DFT results

Q: What does DFT (r2SCAN) give for a single Ar atom inserted into amorphous MoN (avg. across cells) (remark: not checked against measurements; a saddle's energy may be too low, if the glass itself settled; leaves out a cell with no converged saddle; a learned potential made the glass)?
A: The zero-point correction to the activation energy of permeation (from Ar gas) is 0.04 eV.